Calculated properties

Task: estimate the PBE+D3(BJ) result for CuGaIBr<sub>3</sub> [Cm, no. 8].
Answer: mean distance from Br to its 3 nearest neighbours 2.641 Å and mean distance from I to its 3 nearest neighbours 2.761 Å

Task: estimate the rev-vdW-DF2 result for CdSnIBr<sub>3</sub> [Cm, no. 8].
Answer: mean distance from Br to its 3 nearest neighbours 2.913 Å and mean distance from I to its 3 nearest neighbours 3.102 Å